First-principles data

Q: What does PBEsol give for cubic Rb (space group Im-3m, no. 229) (r2SCAN-optimized geometry)?
A: The mean Fermi velocity vF is 7.31 ×10⁵ m/s.

Q: What does HSE06 on r2SCAN geometries give for a Zn atom (bonded to 4 O at 2.02 to 2.11 Å) in In-Ga-Zn oxide (amorphous, 1:1:4 metal atomic ratio) (no defects, quench #4) (remark: such values missed their lab check; a learned potential made the glass)?
A: The ⁶⁷Zn quadrupole coupling constant (C_Q) is 25.0 MHz.

Task: estimate the RPBE ΔSCF on r2SCAN+rVV10 geometries result for a C atom (bonded to 2 H, C and Ru) of intact adsorbed RuCpEt(CO)2 on p(2×1)-O/Mo(110) (0.5 ML, threefold hollow) (adsorbate coverage of 0.89 per nm²) (remark: its lab check passed, but had no case like this).
Answer: binding energy Eb of the carbon 1s level with respect to the Fermi energy after calibration to one experimental line 283.38 eV

Task: estimate the r2SCAN result for rs-Ga₀.₇₅Sc₀.₂₅N with 2.08 cation% B (fully relaxed, single Ga₃₅Sc₁₂BN₄₈ SQS) (remark: not checked against measurements).
Answer: a lattice parameter 4.303 Å

Q: What does binary-encounter-Bethe (BEB) theory on Hartree-Fock orbitals with an ωB97M-V threshold give for gaseous TiCl2(NH2)2 (name: diamidodichlorotitanium) (remark: not checked against measurements; Hartree-Fock's electronic state may differ from DFT's)?
A: The total electron-impact ionization cross section at 10 eV is 0.00494 Å², the total electron-impact ionization cross section at 12 eV is 0.276 Å², the total electron-impact ionization cross section at 15 eV is 1.77 Å², the total electron-impact ionization cross section at 20 eV is 5.07 Å², the total electron-impact ionization cross section at 30 eV is 9.59 Å² and the total electron-impact ionization cross section at 50 eV is 13.4 Å².

Task: estimate the ωB97M-V//ωB97X-D3(BJ) result for H atom elimination from Ta(O)H upon gas-phase electron capture to leave the TaO⁻ anion (remark: not checked against measurements; a ground state's spin is unsure).
Answer: thermochemical threshold Eth(0 K) 1.66 eV

Task: estimate the ωB97M-V//ωB97X-D3(BJ) result for gaseous ZrCpH (name: (cyclopentadienyl)hydridozirconium) (remark: a ground state's spin is unsure).
Answer: anion relaxation energy (E_relaxed − E_neutral geometry) -0.03 eV

Task: estimate the r2SCAN+rVV10 result for RuO4 adsorbed on bare monoclinic WO3(001) (coverage 0.92 per nm², intact).
Answer: surface preparation energy (distortion to the adsorption geometry) 0.11 eV, adsorbate deformation energy 0.04 eV, interaction energy of adsorbate and substrate frozen in their adsorbed geometries -1.01 eV, ΔEc,nl on adsorption (nonlocal dispersion term) -0.35 eV, change in zero-point vibrational energy on adsorption 0.03 eV and highest normal-mode wavenumber of the adsorbate in the harmonic approximation 996 cm⁻¹